Within r2SCAN+rVV10, monolayer GaSe-type AlSe on a polar monolayer of CuInP2Se6 (√3×√3 on 1×1 cells, rotated by 30°, the polar layer strained to fit) (remark: not checked against measurements) is found to have a CuInP₂Se₆ layer biaxial strain of 1.00 %, an unsigned potential step across a free-standing CuInP₂Se₆ layer on this lattice of 0.373 V and a biaxial strain of the GaSe-type AlSe layer of 0.00 %.